Computed values

compound  space group  system  functional  remark  result
TaPtTe5  Cmcm  neutral H in an interstitial position (H_{i}), periodic cell with 42 atoms  r2SCAN+D3(BJ)  -  D(E) averaged from about 0.4 eV below to about 0.4 eV above EF 0.250 states/eV per atom
MgPbSSe  P-6m2  (11-20) surface, 10.0 Å film  PBEsol  -  E_surf 0.5 J/m^2
PtAl4Ge  P4/mmm  -  r²SCAN  -  D(E) averaged from about 0.2 eV below to about 0.2 eV above EF 0.202 states/eV per atom
ZrReS4  C2/m  atomically thin sheet, 1 layer thick  BEEF-vdW  -  D(E) averaged from about 0.2 eV below to about 0.2 eV above EF 0.471 states/eV per atom
Ge2BiInTe5  P3m1  In-site Pb (Pb_{In}), 1/4 substitution  r2SCAN+rVV10  -  length of lattice vector a 4.243 Å; c-axis length 17.60 Å; average distance from the impurity site to the 6 nearest atoms 3.113 Å; per-atom volume change ΔV/V0 0.938 %
Ga3Al3NAs5  Pm  neutral As vacancy defect (Vac_{As}) (site 4 of 5), periodic cell with 24 atoms  r²SCAN  -  D(E) averaged from about 0.4 eV below to about 0.4 eV above EF 0.102 states/eV per atom
Ge5Si3C2  Imm2  (010) surface, 3.6 Å film  r²SCAN  -  E_vac − EF 4.4 eV
Li3NbO4  I4/mmm  (100) surface, 4.1 Å film  r²SCAN  -  electron affinity 2.2 eV
Cd4ZnHgTe6  P1  -  HSE06  -  mean separation ⟨d⟩ between zinc and its 4 closest neighbors 2.684 Å
GaAl2P2Sb  I-4m2  Zn substituting for Al, 1 in 10  rVV10  doubtful  total spin moment ms of the cell 0.249 Bohr magnetons; largest on-site spin moment 0.027 Bohr magnetons
Ti2VIr3  P4/mmm  -  PET-OMAD-S (machine-learned potential)  without LO-TO splitting  top zone-centre optical mode 289 cm⁻¹
Mo3VSe4Te4  P1  neutral Te vacancy defect (Va_{Te}) (site 3 of 4), periodic cell with 24 atoms  optPBE-vdW  -  D(E) averaged from about 0.4 eV below to about 0.4 eV above EF 0.470 states/eV per atom; spin polarisation in the vicinity of the Fermi level -4.16 %; total spin moment ms of the cell 0.706 Bohr magnetons; largest on-site spin moment 0.321 Bohr magnetons
HfAuN(100) surface  I4/mmm  slab thickness = 7.7 Å  r²SCAN  -  average nearest-neighbor distance ⟨dNN⟩ 2.270 Å; slab thickness between the outermost nuclei 6.182 Å; shortest interatomic distance 1.997 Å
Ba2ZnGa4Si3  P-4m2  neutral Si vacancy defect (Vac_{Si}) (4-fold site), periodic cell with 30 atoms  r²SCAN  -  D(E) averaged from about 0.4 eV below to about 0.4 eV above EF 0.263 states/eV per atom
Y4Ir3Au  P4/mmm  Y-site Ta (Ta_{Y}) (13-fold site), Ta doping level: 25%  r²SCAN  -  length of lattice vector a 3.340 Å; c-axis length 14.28 Å; average distance from the impurity site to the 13 nearest atoms 3.001 Å; per-atom volume change ΔV/V0 -3.885 %
RhCo  I41/amd  -  PBEsol  -  lowest zone-center optical phonon frequency (negative if imaginary) 173.9 cm⁻¹
Rh2In2Sn(10-10) surface  P-3m1  slab thickness = 7.7 Å  HISS+SOC  -  computed Eg 0.0 eV
Fe7Ir  I4/mmm  neutral Fe vacancy (site 2 of 3), 32-atom cell, Ir-rich  MS0  doubtful: it includes the strain energy of another functional's geometry  E_f 2.3 eV
BaPdZnSb2(110) surface  P4/nmm  slab thickness = 4.8 Å  PBEsol  -  E_vac − EF 3.5 eV
hafnium germanate  I41/a  Hf-site Sr (Sr_{Hf}), 1/4 substitution  r2SCAN+rVV10  -  total spin moment ms of the cell 2 Bohr magnetons; largest on-site spin moment 0.272 Bohr magnetons
Sc3O  P63/mcm  -  OFR2  -  D(E) averaged from about 0.4 eV below to about 0.4 eV above EF 1.056 states/eV per atom
Ti2As  -  (001) thin film, about 14 Å thick, with zirconium in place of the outermost titanium  PBEsol  -  D(E) averaged from about 0.2 eV below to about 0.2 eV above EF 0.987 states/eV per atom
ScSbO3  R3m  -  HSE06+BSE  -  index of refraction at 589 nm (excitons included) 2.256
Cs2TaSI5  I4mm  S-site Br (Br_{S}), 1/4 substitution  r²SCAN  -  computed max. energy gap near EF 0.890 eV; computed energy separation between the highest filled and lowest empty states 0.253 eV
ZrNbMn2  P4/mmm  (110) surface, 8.7 Å film  optPBE-vdW  -  D(E) averaged from about 0.2 eV below to about 0.2 eV above EF 1.026 states/eV per atom; spin polarisation in the vicinity of the Fermi level -40.26 %; largest on-site spin moment 1.797 Bohr magnetons
chromium gallium carbide MAX phase  -  -  PBEsol+DMFT  -  largest long-lived d-shell local moment in the paramagnetic state 0.366 Bohr magnetons; largest instantaneous d-shell magnetic moment 1.948 Bohr magnetons
SnAt2  P63mc  -  r²SCAN  doubtful: it includes the strain energy of another functional's geometry  formation enthalpy -0.7 eV atom⁻¹
In4N2AsSb  Pmm2  -  rMS-RPBEl  -  D(E) averaged from about 0.4 eV below to about 0.4 eV above EF 0.224 states/eV per atom
TaRu5Al4  P4/mmm  Ru-site Ir (Ir_{Ru}) (next to 4 Al, 6 Ru and 4 Ta), 1/20 substitution  PBEsol  -  D(E) averaged from about 0.4 eV below to about 0.4 eV above EF 0.548 states/eV per atom
HfNbInC  P-3m1  neutral Nb interstitial, 32-atom cell, from the pure elements  rev-vdW-DF2  doubtful: it includes the strain energy of another functional's geometry  E_f 5.7 eV
Zr7As4  P-1  neutral As vacancy defect (Vac_{As}) (site 3 of 4), 44-atom supercell, Zr-rich conditions  PBEsol  -  E_f 1.5 eV
Hf2TiSe2Te4  -  sheet  r²SCAN  -  D(E) averaged from about 0.4 eV below to about 0.4 eV above EF 0.230 states/eV per atom